Computed values

Within DFT-r2SCAN, Nb$_2$OsB$_2$ (No. 128) (remark: metallic, and in good metals electrons carry most of the heat) is found to have a Pugh's ratio B/G of 1.79, a longitudinal elastic wave velocity (v$_l$) of 6.89 km s⁻¹, a speed of sound (transverse waves) of 3.90 km s⁻¹, a mean sound velocity v$_m$ of 4.34 km s⁻¹, a Debye temperature T$_D$ of 565 K and a minimum lattice thermal conductivity κ$_{min}$ of 1.6 W/m·K.
Mn2Co2Al7 (C2/m) was studied in DFT-r2SCAN (remark: metallic, and in good metals electrons carry most of the heat), where its Pugh's ratio B/G equals 1.46, its longitudinal elastic wave velocity (v$_l$) equals 7.12 km s⁻¹, its speed of sound (transverse waves) equals 4.26 km s⁻¹, its mean sound velocity v$_m$ equals 4.72 km s⁻¹, its Debye temperature T$_D$ equals 588 K and its minimum lattice thermal conductivity κ$_{min}$ equals 1.5 W/m·K.
Within DFT-r2SCAN, rhombohedral barium carbodiimide is found to have a Pugh's ratio B/G of 4.38, a longitudinal elastic wave velocity (v$_l$) of 3.74 km s⁻¹, a speed of sound (transverse waves) of 1.57 km s⁻¹, a mean sound velocity v$_m$ of 1.77 km s⁻¹, a Debye temperature T$_D$ of 194 K and a minimum lattice thermal conductivity κ$_{min}$ of 0.52 W/m·K.
Zr3Rh2PdZn2Al (Amm2) was studied in DFT-r2SCAN (remark: metallic, and in good metals electrons carry most of the heat), where its Pugh's ratio B/G equals 3.65, its longitudinal elastic wave velocity (v$_l$) equals 5.03 km s⁻¹, its speed of sound (transverse waves) equals 2.25 km s⁻¹, its mean sound velocity v$_m$ equals 2.54 km s⁻¹, its Debye temperature T$_D$ equals 294 K and its minimum lattice thermal conductivity κ$_{min}$ equals 0.80 W/m·K.